Computed values

compound & space group & case & method & remark & result \\
\hline
Pd12Ag3Ga & P4/mmm & Pt substituting for Ag (site 1 of 2), 1 in 6 & optPBE-vdW & doubtful: it includes the strain energy of another functional's geometry & substitution energy E_sub 0.00 eV \\
AgTi2 & I4/mmm, tetragonal & yttrium replacing silver, 1 out of 9 & HSE06 & - & substitution energy E_sub 1.52 eV \\
Ge11MoN16 & P2/m, monoclinic & - & PBEsol+SOC & doubtful: the moment doesn't fit the electron count, so bands are partly filled on this k-mesh & calculated max. energy gap near EF 0.427 eV; calculated energy of the lowest unoccupied state relative to the highest occupied state 0.000 eV \\
HfSeTe & P-3m1, trigonal & two-dimensional structure, 1L & rev-vdW-DF2 & doubtful & work function 4.88 eV \\